formula; space group; method; remark; result
NpK2RbO4; P4/mmm, No. 123; DFT (r2SCAN); the magnetic order is undecided; "highest magnetic moment on any atom 1.26 μ_B; magnetization 0.00 T; magnitude of the spin polarization at the Fermi level 0.0 %"
OsCo2NaO6; Fdd2, No. 43; r2SCAN+U; -; "highest magnetic moment on any atom 2.57 μ_B; magnetization 0.10 T; E(lowest non-FM order) − E(FM) 2 meV per magnetic atom"